Computed values

According to r2SCAN, niobium(III) nitride (#225) (in hydrostatic tension) (remark: in r2SCAN the structure is unstable, or nearly so, even before it's strained) has a d(Nb–N) of the most stretched bond at mean linear strain ε = 10% of 2.426 angstrom, a d(Nb–N) of the most stretched bond at mean linear strain ε = 12% of 2.470 angstrom, a d(Nb–N) of the most stretched bond at mean linear strain ε = 14% of 2.514 angstrom, a d(Nb–N) of the most stretched bond at mean linear strain ε = 16% of 2.558 angstrom, a d(Nb–N) of the most stretched bond at mean linear strain ε = 18% of 2.603 angstrom and a d(Nb–N) of the most stretched bond at mean linear strain ε = 20% of 2.647 angstrom.